Computed values

formula	case	functional	remark	result
a-In–Ga–Zn–O with cation ratio In:Ga:Zn = 1:1:2	O atom (bonded to 2 In and 2 Zn; 2.66 Å from the defect) at an O vacancy (charge 0; the missing O was bonded to 3 In and 1 Zn; nearest metals In at 1.8 Å, Zn at 1.8 Å, In at 2.2 Å, In at 2.9 Å and Zn at 3.7 Å)	HSE06 on r2SCAN geometries	such values missed their lab check; a learned potential made the glass	quadrupole coupling C_Q of ¹⁷O -3.50 MHz
amorphous In-Ga-O with In:Ga = 2:1	O atom (bonded to 3 In and 1 Ga; 3.37 Å from the defect) at interstitial H (charge +1; as a hydroxyl; nearest metals Ga at 2.5 Å, Ga at 2.6 Å, Ga at 2.6 Å, In at 2.8 Å and In at 2.9 Å)	r²SCAN	such values missed their lab check; a learned potential made the glass	quadrupole coupling C_Q of ¹⁷O 2.54 MHz; field-gradient asymmetry η 0.75
amorphous-phase InGaZnO₄	O atom (bonded to 3 In and 1 Ga; to 2 In and 1 Ga without the defect; 3.71 Å from the defect) at an O vacancy holding two H (charge 0; as one H on metal and a hydroxyl; the missing O was bonded to 3 In; nearest metals In at 2.0 Å, In at 2.1 Å, In at 2.3 Å, Zn at 3.0 Å and Zn at 3.2 Å)	r²SCAN	such values missed their lab check; a learned potential made the glass; it may ionize in a larger cell; includes a lasting rearrangement of the glass	quadrupole coupling C_Q of ¹⁷O -3.65 MHz; field-gradient asymmetry η 0.24
a-In–Ga–Zn–O with cation ratio In:Ga:Zn = 2:1:1	O atom (bonded to 3 In and 1 Zn; 3.16 Å from the defect) at an O vacancy (charge 0; the missing O was bonded to 1 Ga and 2 Zn; nearest metals Ga at 1.6 Å, Zn at 1.6 Å, Zn at 2.8 Å, Zn at 3.0 Å and Zn at 3.3 Å)	LAK on r2SCAN geometries	such values missed their lab check; a learned potential made the glass	quadrupole coupling C_Q of ¹⁷O 3.79 MHz
amorphous In-Ga oxide (In:Ga = 1:1)	O atom (bonded to 2 In and 1 Ga; 2.46 Å from the defect) at an O vacancy holding one H (charge -1; as H on metal; the missing O was bonded to 1 In and 2 Ga; nearest metals In at 1.5 Å, Ga at 1.7 Å, Ga at 2.7 Å, Ga at 3.5 Å and In at 3.7 Å)	r²SCAN	such values missed their lab check; a learned potential made the glass; metals trap two of the electrons, and in HSE06 such forms are almost never as stable as charge +1	quadrupole coupling C_Q of ¹⁷O 4.50 MHz; field-gradient asymmetry η 0.67
a-In–Ga–Zn–O with cation ratio In:Ga:Zn = 5:1:3	O atom (bonded to 3 In; 3.24 Å from the defect) at an O vacancy (charge +2; the missing O was bonded to 3 In and 1 Zn; nearest metals In at 2.3 Å, In at 2.7 Å, Zn at 2.7 Å, In at 2.8 Å and In at 3.4 Å)	r²SCAN	such values missed their lab check; a learned potential made the glass; includes a lasting rearrangement of the glass	quadrupole coupling C_Q of ¹⁷O 4.51 MHz; field-gradient asymmetry η 0.76
a-In–Ga–Zn–O with cation ratio In:Ga:Zn = 1:3:2	O atom (bonded to 1 In, 1 Ga and 1 Zn; 3.94 Å from the defect) at interstitial H (charge -1; as a hydroxyl; nearest metals Zn at 2.2 Å, Ga at 2.5 Å, Ga at 2.7 Å, In at 2.8 Å and Ga at 3.0 Å)	r²SCAN	such values missed their lab check; a learned potential made the glass; it may ionize in a larger cell; metals trap two of the electrons, and in HSE06 such forms are almost never as stable as charge +1; includes a lasting rearrangement of the glass	quadrupole coupling C_Q of ¹⁷O 3.76 MHz; field-gradient asymmetry η 0.73
a-In–Ga–Zn–O with cation ratio In:Ga:Zn = 4:2:3	O atom (bonded to 2 In and 1 Zn; 3.14 Å from the defect) at an O vacancy holding one H (charge -1; as H on metal; the missing O was bonded to 1 In, 1 Ga and 1 Zn; nearest metals Ga at 1.4 Å, In at 1.8 Å, Zn at 2.2 Å, In at 3.2 Å and Zn at 3.3 Å)	HSE06 on r2SCAN geometries	such values missed their lab check; a learned potential made the glass; it may ionize in a larger cell; metals trap two of the electrons, and in HSE06 such forms are almost never as stable as charge +1	quadrupole coupling C_Q of ¹⁷O 5.05 MHz
amorphous Ga-Zn oxide (Ga:Zn = 1:2)	O atom (bonded to 4 Zn; 3.33 Å from the defect) at an O vacancy holding one H (charge -1; as H on metal; the missing O was bonded to 4 Zn; nearest metals Zn at 1.6 Å, Zn at 1.8 Å, Zn at 1.9 Å, Zn at 2.1 Å and Zn at 2.9 Å)	HSE06 on r2SCAN geometries	such values missed their lab check; a learned potential made the glass; it may ionize in a larger cell; metals trap two of the electrons, and in HSE06 such forms are almost never as stable as charge +1	quadrupole coupling C_Q of ¹⁷O 1.86 MHz
a-In–Ga–Zn–O with cation ratio In:Ga:Zn = 1:3:6	O atom (bonded to 1 In, 1 Ga and 2 Zn; 2.42 Å from the defect) at interstitial H (charge -1; as H on metal; nearest metals Zn at 1.6 Å, Zn at 1.7 Å, Ga at 2.3 Å, Zn at 2.8 Å and In at 3.1 Å)	HSE06 on r2SCAN geometries	such values missed their lab check; a learned potential made the glass; usually not the lowest form at this charge	quadrupole coupling C_Q of ¹⁷O -2.78 MHz
amorphous In-Ga-Zn oxide (In:Ga:Zn = 2:2:1)	O atom (bonded to 4 In at 2.13 to 2.34 Å), defect-free, quenched sample 7	LAK on r2SCAN geometries	such values missed their lab check; a learned potential made the glass	quadrupole coupling C_Q of ¹⁷O -2.51 MHz
a-In–Ga–Zn–O with cation ratio In:Ga:Zn = 1:2:1	O atom (bonded to 3 In and 1 Ga; 3.40 Å from the defect) at interstitial H (charge -1; as a hydroxyl; nearest metals Ga at 2.5 Å, Ga at 2.6 Å, Ga at 2.9 Å, Ga at 3.0 Å and Zn at 3.2 Å)	LAK on r2SCAN geometries	such values missed their lab check; a learned potential made the glass; metals trap two of the electrons, and in HSE06 such forms are almost never as stable as charge +1	quadrupole coupling C_Q of ¹⁷O -2.48 MHz
amorphous Ga-Zn-O with Ga:Zn = 5:1	O atom (bonded to 2 Ga and 1 Zn; 3.32 Å from the defect) (the lower in coupling of 2 such) at an O vacancy holding one H (charge -1; as H on metal; the missing O was bonded to 3 Ga; nearest metals Ga at 1.3 Å, Ga at 2.0 Å, Ga at 2.4 Å, Ga at 3.0 Å and Ga at 3.5 Å)	r²SCAN	such values missed their lab check; a learned potential made the glass; metals trap two of the electrons, and in HSE06 such forms are almost never as stable as charge +1	quadrupole coupling C_Q of ¹⁷O 4.51 MHz; field-gradient asymmetry η 0.45
a-In–Ga–Zn–O with cation ratio In:Ga:Zn = 4:1:1	O atom (bonded to 3 In and 1 Zn; 3.67 Å from the defect) at an O vacancy (charge +2; the missing O was bonded to 2 In, 1 Ga and 1 Zn; nearest metals Ga at 2.3 Å, In at 2.3 Å, In at 2.5 Å, Zn at 2.7 Å and In at 3.6 Å)	LAK on r2SCAN geometries	such values missed their lab check; a learned potential made the glass; includes a lasting rearrangement of the glass	quadrupole coupling C_Q of ¹⁷O -1.39 MHz
a-In–Ga–Zn–O with cation ratio In:Ga:Zn = 2:3:1	O atom (bonded to 2 In, 1 Ga and 1 Zn; 3.19 Å from the defect) at an O vacancy holding one H (charge +1; as H on metal; the missing O was bonded to 1 In and 2 Ga; nearest metals Ga at 2.0 Å, In at 2.0 Å, Ga at 2.4 Å, Ga at 3.5 Å and Zn at 3.5 Å)	r²SCAN	such values missed their lab check; a learned potential made the glass	quadrupole coupling C_Q of ¹⁷O -2.88 MHz; field-gradient asymmetry η 0.36
a-In–Ga–Zn–O with cation ratio In:Ga:Zn = 3:1:1	O atom (bonded to 1 In and 3 Zn at 1.91 to 2.28 Å), no defects, quench #1	r²SCAN	such values missed their lab check; a learned potential made the glass; the sign means little, as η is near 1	quadrupole coupling C_Q of ¹⁷O 2.83 MHz; field-gradient asymmetry η 0.91